Calculated properties

Formula; Symmetry; Method; Result
C24H22Cl2N4O6; P-1; r²SCAN+rVV10; average volume per atom 9.4 Å³ per atom
Ti-Ta-Mo compound Ti3Ta2Mo3; Immm, No. 71; r²SCAN; average volume per atom 16.5 Å³ per atom
Mn5Fe(PO4)6; P1, No. 1; r²SCAN+U; average volume per atom 12.0 Å³ per atom
Nb-Mn-Fe compound Nb2MnFe3; P63/mmc, No. 194; r²SCAN; "average Bader volume per Nb atom 15.2 Å³; average Bader volume per Mn atom 12.7 Å³; average Bader volume per Fe atom 13.2 Å³"
Sc-Ti-Pt compound Sc2TiPt9; P4/mmm, No. 123; r²SCAN; "PDOS(EF) of scandium 3d orbitals per eV per atom of Sc 0.10; PDOS(EF) of titanium 3d orbitals per eV per atom of Ti 0.22; PDOS(EF) of platinum 5d orbitals per eV per atom of Pt 0.62"
Y-Co-Rh-Al compound Y2CoRhAl; Imm2, No. 44; r²SCAN; "average Bader volume per Y atom 16.0 Å³; average Bader volume per Co atom 23.6 Å³; average Bader volume per Rh atom 28.2 Å³; average Bader volume per Al atom 13.3 Å³"
BaIn2As2 (barium indium arsenide); P63/mmc, No. 194; r²SCAN+rVV10; "reflectance (λ = 450 nm) 46 %; reflectance (λ = 550 nm) 42 %; reflectance (λ = 633 nm) 39 %; reflectance (λ = 650 nm) 38 %"
La-Ir-Cu-Ga compound LaIrCuGa5; Imm2, No. 44; r²SCAN; "closest Cu–Ga contact distance 2.32 Å; closest Ir–Ga contact distance 2.41 Å; closest La–Cu contact distance 3.21 Å"
Pd2SnP; Pnma; r²SCAN; "electric field gradient Vzz at Sn 15.6 ×10²¹ V/m²; Sn quadrupolar asymmetry parameter ηQ 0.83; electric field gradient Vzz at P 1.84 ×10²¹ V/m²; P quadrupolar asymmetry parameter ηQ 0.97"
BaCuMgSe3 (barium copper magnesium selenide); Cmcm, No. 63; r²SCAN; "L* 42; a* (CIELAB colour) -6; CIELAB b* -10; CIELAB chroma C* 11"
Zr5Sn3; P63/mcm; r²SCAN; "Bader partial charge averaged over Zr sites 1.06 e; Bader partial charge averaged over Sn sites -1.76 e"
Rh2TiSb (rhodium titanium antimonide); I4/mmm, No. 139; r²SCAN; "electric field gradient Vzz at Rh 0.47 ×10²¹ V/m²; Rh quadrupolar asymmetry parameter ηQ 0.04; electric field gradient Vzz at Ti 0.16 ×10²¹ V/m²; Ti quadrupolar asymmetry parameter ηQ 0.26; magnitude of e²qQ/h at the Ti site 0.970 MHz; highest pure quadrupole resonance frequency of titanium 0.206 MHz"